DFT results

elementary step CCCC* → 2C2* on the Ru(101̄5) surface
functional: harmonic transition-state theory on RPBE//rev-vdW-DF2
log10 of the forward rate constant in s⁻¹ (200 °C): 8.0
log10 of the forward rate constant in s⁻¹ (300 °C): 9.0
log10 of the forward rate constant in s⁻¹ (400 °C): 9.7
log10 of the backward rate constant in s⁻¹ (300 °C, per site at unit coverages): -1.8